LAK on r2SCAN geometries gives an In atom (neighbours O at 2.03, 2.06, 2.12, 2.23 and 2.40 Å; nearest metal In at 3.27 Å; 2.74 Å from the defect) at interstitial H (charge +1; as a hydroxyl; nearest metals In at 2.5 Å, In at 2.6 Å, In at 2.7 Å, In at 2.8 Å and In at 3.2 Å) in a-InZnO (In:Zn = 5:1) (remark: such values missed their lab check, which had only other elements; a learned potential made the glass) a quadrupole coupling C_Q of ¹¹⁵In of -323 MHz and a field-gradient asymmetry η of 0.48.

r2SCAN with semicore states gives an In atom (bonded to 6 O at 2.10 to 2.63 Å) in amorphous mixed oxide of indium, gallium and zinc in the atomic proportions 3:2:1 (non-defective cell, melt-quench realization 3) (remark: such values missed their lab check, which had only other elements; a learned potential made the glass) a quadrupole coupling C_Q of ¹¹⁵In of 297 MHz.

LAK on r2SCAN geometries predicts that an In atom (bonded to 6 O; 2.72 Å from the defect) at interstitial H (charge -1; as a hydroxyl; nearest metals Zn at 2.3 Å, Zn at 2.4 Å, Zn at 2.7 Å, In at 2.7 Å and In at 3.0 Å) in a-InZnO (In:Zn = 2:1) (remark: such values missed their lab check, which had only other elements; a learned potential made the glass; it may ionize in a larger cell; metals trap two of the electrons, and in HSE06 such forms are almost never as stable as charge +1) has a quadrupole coupling C_Q of ¹¹⁵In of 136 MHz.

r2SCAN with semicore states predicts that an In atom (bonded to 5 O at 2.07 to 2.56 Å) in amorphous In-Ga-Zn oxide (In:Ga:Zn = 10:1:1) (defect-free, quenched sample 5) (remark: such values missed their lab check, which had only other elements; a learned potential made the glass) has a quadrupole coupling C_Q of ¹¹⁵In of 263 MHz.

LAK on r2SCAN geometries predicts that an In atom (bonded to 6 O at 2.07 to 2.23 Å) in a-InGaO (In:Ga = 2:1) (non-defective cell, melt-quench realization 8) (remark: such values missed their lab check, which had only other elements; a learned potential made the glass) has a quadrupole coupling C_Q of ¹¹⁵In of 168 MHz.

r2SCAN with semicore states predicts that an In atom (bonded to 5 O at 2.12 to 2.22 Å) in amorphous mixed oxide of indium, gallium and zinc in the atomic proportions 3:1:1 (non-defective cell, melt-quench realization 5) (remark: such values missed their lab check, which had only other elements; a learned potential made the glass) has a quadrupole coupling C_Q of ¹¹⁵In of -217 MHz.

r2SCAN with semicore states gives an In atom (bonded to 6 O at 2.02 to 2.60 Å) in a-InGaO (In:Ga = 3:1) (non-defective cell, melt-quench realization 7) (remark: such values missed their lab check, which had only other elements; a learned potential made the glass) a quadrupole coupling C_Q of ¹¹⁵In of 369 MHz.